Within Eliashberg theory (on r2SCAN's linear response, with PBEsol's spin-orbit correction), CaPtGa in Pnma, no. 62 is found to have a product λ⟨ω²⟩ of EPC constant and mean square phonon frequency of 91.5 meV² and an Allen-Dynes logarithmic average frequency ω<sub>ln</sub> (r2SCAN, any SOC correction included) of 10.4 meV. Within r²SCAN, calcium indium oxide (CaIn<sub>2</sub>O<sub>4</sub>) in Pnma, no. 62 (temperature: 300) is found to have a lattice thermal conductivity κ<sub>L</sub> in the c direction at 300 K from the phonon BTE with the r2SCAN functional of 2.44 W m⁻¹ K⁻¹. YThCo<sub>4</sub>B<sub>4</sub>(116) in P4/mmm, no. 123 (spin polarization neglected) was studied in r²SCAN, where its surface energy equals 2.27 J m-2. cryolite-type Na3CuF6 in P21/c was studied in r2SCAN+U, where its formation enthalpy equals -2.51 eV/atom. Within r2SCAN+rVV10, dipotassium tellurate (K<sub>2</sub>TeO<sub>4</sub>) in P2<sub>1</sub>/c, no. 14 is found to have a volumetric mass density of 3.90 g/cm³ and an atomisation energy per atom of 3.86 eV/atom. Hf<sub>4</sub>C<sub>2</sub>N in C2/m, no. 12 was studied in the Boltzmann equation for a metal (r2SCAN, scaled by Ziman's formula, with PBEsol's spin-orbit correction), where its electron-phonon resistivity at 77 K in the Ziman approximation equals 3.87 μΩ cm. Within HSE, Li<sub>2</sub>SnN<sub>2</sub> in P-3m1, no. 164 is found to have a calculated smallest direct band-gap energy E<sub>g</sub>,dir of 3.58 eV, a calculated band gap in the presence of spin-orbit coupling of 3.32 eV, a volumetric mass density of 5.41 g/cm³ and an energy relative to the most stable decomposition products of -9 meV per atom. Ga4GeAs2Se in I-42m was studied in r2SCAN+rVV10, where its volumetric mass density equals 5.24 g/cm³, its energy relative to the most stable decomposition products equals 0 meV per atom and its atomisation energy per atom equals 3.51 eV/atom. Mn<sub>8</sub>Co in I4/mmm, no. 139 was studied in r²SCAN, where its width of the hyperbolic energy window equals 0.00 eV, its C* equals 4, its L* value equals 72, its redness (a*) equals 1, its CIELAB yellow-blue coordinate b* equals 4 and its minimum ħω_p over polarizations equals 3.24 eV. Within r²SCAN, Mg<sub>2</sub>SnGeN<sub>4</sub> in I-42m, no. 121 is found to have a volumetric mass density of 4.83 g/cm³, an energy relative to the most stable decomposition products of 54 meV per atom and an atomisation energy per atom of 4.28 eV/atom. Hf<sub>2</sub>NbAl in Cmcm, no. 63 was studied in the Boltzmann equation for a metal (on r2SCAN's electron-phonon coupling, with PBEsol's spin-orbit correction), where its electron λ<sub>mfp</sub> (300 K, r2SCAN, any SOC correction applied) equals 2.5 nm, its resistivity due to electron-phonon scattering at 300 K equals 89.10 μΩ cm, its 300 K resistivity of 8-nm-wide square nanowires from r2SCAN, corrected for spin-orbit interaction where applicable equals 99.4 μΩ cm, its τ<sub>Drude</sub> (300 K, r2SCAN, SOC-corrected where applicable) equals 7.7 fs, its ρ<sub>max</sub>/ρ<sub>min</sub> over directions (r2SCAN, SOC-corrected where applicable) equals 1.25 and its phonon-limited resistivity at 300 K along the most conductive direction (r2SCAN, with any spin-orbit correction) equals 80.33 μΩ cm. Cu2TiAl in Fm-3m was studied in revTPSS, where its volumetric mass density equals 6.33 g/cm³ and its total density of states (TDOS) at E<sub>F</sub> equals 0.42 per eV per atom.